Simulation summary

Compound	Space group	System	Functional	Remark	Density of states within about 0.4 eV of the Fermi level [states/eV per atom]
cubic MgHfNi₄	F-43m	neutral Ni antisite on the Mg site (Ni_Mg), cell size N_atoms = 24	TPSS	-	0.767
monoclinic ZnInGeAs₃	Cm	Bi-for-Zn substitution (Bi_Zn), 1 in every 6 substituted	DFT (PBEsol)	-	0.144
Cu7Al6	R-3m	-	DFT (PBEsol)	doubtful	0.309
monoclinic YScPt₂	P2₁/m	Pd-for-Pt substitution (Pd_Pt) (10-fold site), 1 in every 16 substituted	DFT (r2SCAN)	-	0.511
cubic MgLa₄Co	F-43m	Ir-for-Co substitution (Ir_Co), 1 in every 4 substituted	DFT (r2SCAN)	-	1.022
cubic PdGeTe	P2₁3	neutral Pd antisite on the Te site (Pd_Te), cell size N_atoms = 24	MS-PBEl	-	0.389
tetragonal PtPdAgGa	P4mm	neutral Ga vacancy (V_Ga), cell size N_atoms = 32	MS-PBEl	-	0.278
orthorhombic Sc₂SbBi	Pbcm	Ge-for-Bi substitution (Ge_Bi), 1 in every 8 substituted	hybrid DFT (HSE06)	-	0.135